First-principles data

formula & case & theory & remark & separation of the closest atomic planes of layers 7 and 8 (numbered bottom to top) [Å] \\
\hline
8-layer stack of H-MoTe2 in AbA BcB CaC AbA BcB CaC AbA BcB stacking & sites lettered from the bottom, anions in capitals & optB86b-vdW & not checked against measurements & 3.450 \\
multilayer WS2 with 8 layers in the AbA-BcB-CaC-AbA-BcB-CaC-AbA-BcB configuration & sites lettered from the bottom, anions in capitals & rev-vdW-DF2 & not checked against measurements & 3.051 \\
8-layer stack of BN in Ab Bc Ca Ab Bc Ca Ab Bc stacking & sites lettered from the bottom, anions in capitals & rev-vdW-DF2 & not checked against measurements & 3.272 \\